At the r²SCAN level, an extra Al atom in amorphous La2Hf2O7 (charge +1, Fermi level at mid-gap, mean over cells' lowest sites) (remark: not checked against measurements; a learned potential made the glass; charge or spin leaves the guest in some cells) shows a solution energy referenced to bulk Al of -0.49 eV and a solution energy relative to an isolated Al atom of -4.08 eV. At the r2SCAN-D4/SMD//B3LYP-D4 level, the transformation of H3PO4 plus SiF2(OH)(CH2SiH3) into SiH3(CH3) plus SiF2(OH)(OP(O)(OH)2) under aqueous conditions (non-ionized species at 1 mol·L⁻¹ in pure water, solvent not modeled explicitly) (remark: checked against only a few measurements) shows a reaction Gibbs energy Δ_rG at 25 °C of -71.5 kJ/mol. According to HSE06 + transition-state theory with r2SCAN prefactors, interstitial H in amorphous InGaZnO4 of low density (4.75 g/cm³) (168-atom sample no. 2) (remark: a learned potential made the glass; the activation energy is too high, to judge by measurements) has a log₁₀ D_q (cm² s⁻¹), q = +1, at 100 °C of -23.4. According to r²SCAN, a defect pair of H in an interstitial position and substitutional B on the Ga site in GaAs (charge -1, C3v symmetry, local vibrational mode: the 2nd highest of 4, a bend or wag of H across its bond to B, 2-fold degenerate) has a harmonic vibrational wavenumber of 994 cm-1, a harmonic vibrational frequency (64-site supercell, single k-point) of 1013 cm-1 and a wavenumber ν̃ in the harmonic approximation for ²H on the defect's H site of 713 cm-1. At the DD-r2SCAN level, a defect pair of Cu in an interstitial position and substitutional Sc on the Hf site in monoclinic HfO2 (M_tot = 0 μ_B at q = +2, M_tot = 1 μ_B at q = +1) shows a ΔQ (+2/+1) of 1.95 amu^½ Å and a maximum atomic displacement between charge states +2 and +1 of 0.11 Å. At the rev-vdW-DF2 level, substitutional Al on a Si site at the C54 TiSi2(001)/bilayer graphene coincidence interface (area per solute 0.59 nm², surface cells matched 1:4, θ = 0.1°, ε_graphene = -2.8% and -3.4%, a < b < c convention) (remark: the same calculation in r2SCAN missed its lab check; an idealized interface, with no sites tried inside the graphene; the fracture surfaces are metastable) shows a ΔW_sep per solute atom (Rice-Wang), solute on the TiSi2 fracture surface, negative for embrittlement of 0.08 eV. According to r2SCAN+rVV10, SiH2(NEt2)2 adsorbed on fluorinated rutile TiO2(110), with 5.2 terminal F and 5.2 bridging F per nm² (molecular adsorption, coverage 0.65 nm⁻²) (remark: the gap nearly closes, so it's sensitive to the cell and method; the surface is metastable, as it has a lower form; at best metastable, as a reacted form is lower in r2SCAN+rVV10) has a minimum non-bonding separation of adsorbate H from surface Ti of 3.34 Å, a largest adsorption-induced change in Si-N bond length of 0.024 Å and a largest adsorption-induced change in Si-H bond length of -0.015 Å. According to rev-vdW-DF2 on r2SCAN+rVV10 geometries, one Zr atom on free-standing monolayer 1T-HfSe2 with one Se vacancy in the upper face (remark: the same calculation in r2SCAN+rVV10 missed its lab check; a site away from the opening is lower) has an E_b at the lowest-energy site, relative to the free atom (positive = bound) of 5.22 eV and an energy of the lowest-energy site referenced to the adatom on the pristine sheet of -0.09 eV. At the r²SCAN level, an O atom (bonded to 1 In, 2 Ga and 1 Zn at 1.83 to 2.52 Å) in amorphous oxide with a metal composition of In:Ga:Zn = 1:3:2 (melt-quench model no. 8, without defects) (remark: such values missed their lab check; a learned potential made the glass) shows an oxygen-17 quadrupolar coupling C_Q of -2.21 MHz and an asymmetry parameter η of the electric field gradient tensor of 0.66. According to vdW-DF2, the PH3 adsorption complex on clean Cu(110) (molecular adsorption, coverage 0.93 nm⁻²) has a shortest P-Cu bond length between adsorbate and surface of 2.32 Å. According to r²SCAN, Ba on B's site in BN (space group F-43m) (remark: this charge state isn't settled) has a Bader charge of the Ba atom in charge state +3 of 1.60 e, a Bader charge of the Ba atom in charge state +2 of 1.61 e, a Bader charge of the Ba atom in charge state +1 of 1.57 e and a Bader charge of the Ba atom in charge state -1 of 1.26 e. According to harmonic transition-state theory on rev-vdW-DF2, the reaction NiCl2* → NiCl* + Cl* on Si-terminated NiSi2(111) precovered with 8.7 Cl per nm² (1.15 nm² cell) (remark: this method missed its lab check on clean surfaces' barriers; the surface itself rearranges; the layer rearranges into a higher form than its reference, and a lower one may exist; the saddle has no imaginary mode on a rigid slab) has a log10 of the backward rate constant in site⁻¹ s⁻¹ at 300 °C and unit coverages of 4.5. At the HSE06 level, Sb on La's site in hexagonal La2O3 (space group P-3m1) (net spin 1 μB at charge +1 and 0 μB at charge 0) (remark: one charge is never the lowest (negative U); the host also self-traps holes; such values missed their lab check) shows a PL band width W(0 K) for hole capture by the 0 state of 0.46 eV. According to HSE06 on r2SCAN geometries, the recoil ejection of NH from the surface of AlN(10-10) with a single NH2 on each outermost Al and a single H on each outermost N (center-of-mass impulse on NH along the outward normal, with its N atom 2.61 Å below the highest atom and 3 N-Al bonds to the substrate, cell area 0.93 nm², T = 0 K) (remark: not checked against measurements) has an energy required to fully detach neutral NH without re-optimisation of either fragment of 7.70 eV. According to r²SCAN, a Ga atom (bonded to 5 O; to 4 O without the defect; 3.43 Å from the defect) at interstitial H (charge -1; as a hydroxyl; nearest metals Ga at 2.5 Å, Ga at 2.6 Å, Ga at 3.1 Å, Ga at 3.1 Å and Ga at 3.2 Å) in amorphous form of Ga2O3 (remark: not checked against measurements; a learned potential made the glass; metals trap two of the electrons; includes a lasting rearrangement of the glass; without the cell's charged background, about 0.2 eV higher per unit of positive charge; with the core hole its sign may differ) has an initial-state Ga 1s core-level binding energy shift relative to the Ga average in the defect-free film of 0.10 eV and an initial-state ΔBE(Ga 1s) vs. the same atom without the defect of 0.03 eV. At the optB88-vdW//rev-vdW-DF2 level, CH3CH2OH adsorbed on Mo(110) already carrying 3.6 PF3 adsorbates per square nanometre (cell cross-section 1.12 nm^2) (remark: the same calculation in rev-vdW-DF2 missed its lab check on clean surfaces) shows a surface binding energy of the adsorbate, E_b (negative if bound) of -1.40 eV and a shift in adsorption energy vs. the clean surface (positive if weaker) of -0.44 eV. At the r²SCAN level, a regular Ge-Ge bond with 2 added F atoms near the GeO2/Ge(001) interface (located in Ge, interface 1 at a distance of 1.1 Å) (remark: one site in one model; not checked against measurements) shows a −ΔE for the capture of 2 free F atoms, with q = 0 before and after capture of 8.13 eV, a dissociation energy into 2 free F atoms, Fermi level at the VBM of Ge of 8.13 eV, a dissociation energy into 2 free F atoms, Fermi level at midgap of Ge of 8.13 eV and a dissociation energy into 2 free F atoms, Fermi level at the CBM of Ge of 8.13 eV. According to HSE06, a complex of a Si vacancy and added H near the a-SiO2/a-InGaZnO4 heterointerface (at a depth of 1.8 Å in amorphous SiO2 from interface 1) (remark: one site in one model) has a total spin magnetization in charge state 0 of 1 μ_B, a closest-neighbor bond length of the H atom, to O, charge state 0 of 0.979 Å, a q_IAO(H), charge state 0 of 0.40 e and a largest local magnetic moment by Hirshfeld analysis, on O, charge state 0 of 0.51 μ_B. At the r²SCAN level, B on Ge's site next to a vacancy of Si in zinc-blende SiGe (space group F-43m) (an ordered alloy, charge +1, C3v symmetry, atom: the defect's B, with 3 Si as neighbours) shows an on-site force constant along the stiffest axis (all other atoms fixed) of 15.2 eV/Å², an on-site force constant along the intermediate principal axis (all other atoms fixed) of 15.2 eV/Å² and a lowest eigenvalue of the single-atom Hessian (all other atoms frozen) of 5.27 eV/Å². According to RPBE//rev-vdW-DF2, Al(CH3)F_ads → Al(CH3)_ads + F_ads on aluminum-terminated NiAl(100) has an E_a from the adsorbed reactant of 0.33 eV. At the r2SCAN+rVV10 level, a free-standing (101) film of 8 cation layers cut from polar orthorhombic (Pca21) ZrO2 (polar axis c, 1×2 cell, with 3 × (F⁻ added on the positive face and O replaced by F on the negative face) per 74 Å² cell) (remark: the same calculation in HSE06 missed its lab check; the k-mesh can miss a band edge) shows a depth of the bulk valence band maximum below the vacuum level of the negative polar face of 7.33 eV. At the optB88-vdW//rev-vdW-DF2 level, the reaction 5 Ti(CH3)Cl3(g) + 27/2 Si2Cl6(g) + 5/2 H2(g) → Ti5Si3(s) + 24 SiCl4(g) + 5 CH4(g) (remark: this method missed its lab check, putting depositions too far uphill) shows an electronic energy change of the reaction, ΔE of -2.28 eV, a reaction free energy at 200 °C with each gas at 1 bar of -5.15 eV, a reaction free energy at 300 °C with each gas at 1 bar of -5.74 eV and a reaction free energy at 400 °C with each gas at 1 bar of -6.28 eV. At the r2SCAN+rVV10 level, the reaction Ge-Ge + HF → Ge-F + H-Ge of one molecule with one Ge-Ge bond in amorphous GeSe network (at one 2.62 Å bond picked for a low transition state, with the attacked Ge bonded to 2 Se and 2 Ge, and the leaving Ge to 1 Se and 2 Ge at angles of 81° and 101° to the bond, in the product) (remark: a learned potential made the glass; other bonds change too) shows a partial charge of the attacked germanium from Bader analysis of 0.76 e, a q_Bader(leaving Ge) of 0.60 e, a Bader charge of the fluorine from the molecule of -0.79 e and a Bader charge on the transferred H atom of -0.23 e. According to HSE06, F-decorated O vacancy near the interface of amorphous ZrO2 on amorphous Al2O3 (at a depth of 1.9 Å in amorphous Al2O3 from interface 1) (remark: one site in one model; a lower structure may be missing; not checked against measurements) has a detachment energy of fluorine as a free atom when the Fermi level lies at the valence band edge of amorphous ZrO2 of 1.37 eV and an energy released on binding a free F atom, with the Fermi level at mid-gap of amorphous ZrO2 of 3.90 eV. According to PBEsol, Ir_3 on bare Si(100)-p(2×2) featuring buckled surface dimers, no passivation (lowest energy found, reactions with the surface allowed) (remark: the same calculation in r2SCAN+rVV10 missed its lab check; an atom lies within the surface; the lowest form lies wholly beneath the top layer; another search's cluster is lower in this method; it reacts with the surface, and a lower structure may well be missing) has a cluster binding energy per atom vs. separated adatoms on the surface (positive = bound) of 0.70 eV and an excess energy per atom relative to the bulk metal of -0.37 eV. At the r2SCAN-D4//ωB97X-D3(BJ) level, the gas-phase abstraction pathway from Sn(CH3)4 + Br to Sn(CH2)(CH3)3 + HBr shows a ΔH of reaction at 298 K of 45.0 kJ/mol. At the r²SCAN level, an In atom (bonded to 5 O; to 4 O without the defect; 3.82 Å from the defect) at interstitial H (charge -1; as H on metal; nearest metals Ga at 1.7 Å, Ga at 1.9 Å, Ga at 2.8 Å, Ga at 2.9 Å and In at 3.3 Å) in amorphous oxide with a metal composition of In:Ga:Zn = 3:2:1 (remark: such values missed their lab check, which had only other elements; a learned potential made the glass; usually not the lowest form at this charge) shows a ¹¹⁵In nuclear quadrupole coupling constant (C_Q) of -267 MHz and an asymmetry parameter η of the electric field gradient tensor of 0.61. According to PBEsol, layered hexagonal (held flat) AlN with Mg on 16.7% of the cation sites and Si on 16.7% of the cation sites (clamped to the wurtzite phase's (0001) plane at -1% biaxial strain, one quasi-random Al32Mg8Si8N48 cell) (remark: not checked against measurements) has an energy difference from the wurtzite film, E − E_film(wurtzite) of 466.8 meV per formula unit. At the r2SCAN molecular dynamics level, the recoil ejection of AlF from the surface of surface obtained by adding 8.9 F atoms per nm² to bare Al(110) (single trajectory, E_recoil = 6.032 eV, whole-group kick of AlF (shared ligands counted) outward along the surface normal, 7 Al-Al + 1 F-Al anchoring bonds, Al depth 4.31 Å below the highest atom, 0.90 nm² cell at 0 K) shows a magnetic moment enclosed by the atom-centred spheres of the AlF at a simulation time of 206.67 fs of 0.00 μ_B, a magnetic moment enclosed by the atom-centred spheres of the AlF at a simulation time of 321.09 fs of 0.00 μ_B, a magnetic moment enclosed by the atom-centred spheres of the AlF at a simulation time of 422.43 fs of 0.00 μ_B, a magnetic moment enclosed by the atom-centred spheres of the AlF at a simulation time of 474.73 fs of 0.00 μ_B, a magnetic moment enclosed by the atom-centred spheres of the AlF at a simulation time of 517.23 fs of 0.00 μ_B and a magnetic moment enclosed by the atom-centred spheres of the AlF at a simulation time of 559.73 fs of 0.00 μ_B. According to TASK on r2SCAN geometries, Ge-doped AlAs (F-43m, 6.8×10²⁰ cm⁻³, 3.12% of Al sites substituted) (periodically repeated neutral dopants, lattice constants fixed at the undoped r2SCAN values, no SOC) (remark: not checked against measurements) has a total magnetic moment per dopant of 0.97 μ_B, an on-site magnetic moment of germanium of 0.21 μ_B and a contribution of Ge's neighbours to the magnetic moment of 0.26 μ_B. According to r²SCAN, a Ga atom (bonded to 4 O; 3.30 Å from the defect) at an O vacancy holding one H (charge +1; as H on metal; the missing O was bonded to 2 Ga and 1 Zn; nearest metals Ga at 1.7 Å, Zn at 2.0 Å, Ga at 2.5 Å, Ga at 2.8 Å and Ga at 3.2 Å) in amorphous Ga-Zn mixed oxide with a molar Ga-to-Zn ratio of 5:1 (remark: not checked against measurements; a learned potential made the glass; without the cell's charged background, about 0.2 eV higher per unit of positive charge; with the core hole its sign may differ) has an initial-state Ga 1s core-level binding energy shift relative to the Ga average in the defect-free film of -0.17 eV and an initial-state ΔBE(Ga 1s) vs. the same atom without the defect of -0.15 eV. At the rev-vdW-DF2//r2SCAN+rVV10 level, clean InP(110) with adsorbed WCl5 (molecular adsorption, coverage 0.68 nm⁻²) (remark: the same calculation in r2SCAN+rVV10 missed its lab check) shows an adsorption energy, negative when adsorption is favourable of -1.83 eV.